cubic Al in Fm-3m, Si-F complex (substitutional Si and off-center substitutional F on two Al sites), separated by 3.23 Å, their lattice sites by 2.82 Å, 1 host atom adjacent to both, 3 Al around F, 108-site supercell by r2SCAN -> relaxation volume change ΔV_rel on pairing -0.4 Å^3, largest displacement among the host lattice atoms 0.17 Å, Bader charge on Si -1.64 e, d_min(Si-Al) 2.75 Å, distance of the silicon atom from its nominal lattice position 0.06 Å, Bader charge on F -1.04 e
cubic Cu in Fm-3m, Ru_Cu-H_i pair, cell with 108 lattice sites, defect–defect distance 4.01 Å, 1 bridging host atom, H 6-fold coordinated to Cu by r2SCAN -> relaxation volume change ΔV_rel on pairing 0.1 Å^3, largest displacement among the host lattice atoms 0.05 Å, Bader charge on Ru -0.26 e, d_min(Ru-Cu) 2.54 Å, distance of the ruthenium atom from its nominal lattice position 0.01 Å, Bader charge on H -0.28 e
Ir in Fm-3m, N-O pair (interstitial N and O off-centre on a vacant Ir site), 108-site supercell, 5.10 Å apart, sharing no host neighbours, N beside 4 Ir, O beside 3 Ir by r2SCAN -> relaxation volume change ΔV_rel on pairing -0.8 Å^3, largest displacement among the host lattice atoms 0.43 Å, Bader charge on N -0.83 e, d_min(N-Ir) 1.92 Å, Bader charge on O -0.79 e, d_min(O-Ir) 2.00 Å
orthorhombic NiSi in Pnma, defect complex of Al_Si with off-centre O_Ni, MnP structure, supercell of 96 sites, solute–solute distance 1.81 Å, site-to-site distance 2.36 Å, no shared host neighbours, O with 2 Si neighbours by r2SCAN -> relaxation volume change ΔV_rel on pairing 0.0 Å^3, largest displacement among the host lattice atoms 0.19 Å, Bader charge on Al 2.03 e, d_min(Al-Ni) 2.33 Å, distance of the aluminum atom from its nominal lattice position 0.42 Å, Bader charge on O -1.72 e